DFT results

Task: estimate the r2SCAN+rVV10 result for a freestanding (001)-oriented tetragonal Hf$_{0.5}$Zr$_{0.5}$O$_2$ (P42/nmc) thin film with a thickness of 6 cation layers (indices based on a 3.6 × 3.6 × 5.2 Å unit cell, layered Hf/Zr ordering, 1 adsorbed HF per face, 26 Å² surface cell) (remark: not checked against measurements; the film left that phase as it relaxed, and what it became depends on the search; sensitive to the arrangement of H; the k-mesh can miss a band edge).
Answer: ionisation energy (mean of both faces) 7.98 eV, electron affinity (mean of both faces) 3.41 eV and calculated band gap (counting any surface states) 4.57 eV

Task: estimate the HSE06 on r2SCAN+rVV10 geometries result for a free-standing (001) film of 6 cation layers cut from monoclinic (P21/c) ZrO2 (bare) (remark: this method missed its lab check; the k-mesh can miss a band edge).
Answer: ionisation energy (from the bulk band edge, mean of both faces) 8.33 eV